C at a subsurface interstitial site of FM Co(0001) (2.1 C atoms/nm², lowest-energy site within 2.15 Å below the surface) was studied in rev-vdW-DF2, where its height of C above the clean surface's top atoms equals -0.80 Å, its distance from C to the nearest Co equals 1.82 Å, its Bader charge of C equals -0.84 e and its change in the slab's magnetic moment equals -2.4 μB.